First-principles data

| Crystal | Case | Functional | Remark | Result |
|---|---|---|---|---|
| amorphous Si₂N₂O terminated with 1.7 NH₂, 3.4 OH and 3.4 NH groups per nm² | etch step (*N)(*O)2Si(NH2) + H2O(g) → (*N)(*O)2Si(OH) + NH3(g) (H2O replacing NH2), cleavage of the 1.71 Å bond of the Si initially coordinated by O at 1.63 and 1.64 Å and N at 1.71 and 1.72 Å, cell area 1.18 nm² | r²SCAN+rVV10 | one patch of a glass that a learned potential made; one site of one small amorphous model; the surface is metastable, as it has a lower form | Si-O distance at the transition state (a bond that the reaction forms) 2.15 Å; N-H distance at the transition state (a bond that the reaction forms) 1.17 Å; oxygen–hydrogen separation in the transition state for the bond that breaks 1.36 Å; silicon–nitrogen separation in the transition state for the bond that breaks 1.85 Å; TS imaginary frequency (lower bound) 800 cm^-1 |
| hydroxylated (101) face of α-cristobalite (SiO₂) bearing 4.9 Q³ silanols per nm² | etch step (*O)SiF(CH3)2 + H2O(g) → *OH + SiF(CH3)2(OH)(g) (H2O breaking the last Si-O back bond), 1.63 nm² surface cell | r²SCAN+rVV10 | - | Si-O distance at the transition state (a bond that the reaction forms) 1.82 Å; O-H distance at the transition state (a bond that the reaction forms) 1.41 Å; oxygen–hydrogen separation in the transition state for the bond that breaks 1.06 Å; silicon–oxygen separation in the transition state for the bond that breaks 2.07 Å; TS imaginary frequency (lower bound) 281 cm^-1 |